Calculated properties

Q: What does DFT (r2SCAN) give for the 3d core orbital of tellurium in Te4O9 (space group R-3) (reference: NiTe2, in space group 164)?
A: The binding energy below the valence band edge is 574.86 eV, the ΔBE is 2.24 eV, the initial-state shift is 0.30 eV and the core-level shift due to final-state effects is 1.94 eV.

Q: What does DFT (r2SCAN) give for La5Ni6In11 (space group Cmmm)?
A: The rms vibrational amplitude of lanthanum along a single axis at T = 0 K is 0.037 angstrom, the rms vibrational amplitude of nickel along a single axis at T = 0 K is 0.048 angstrom and the rms vibrational amplitude of indium along a single axis at T = 0 K is 0.039 angstrom.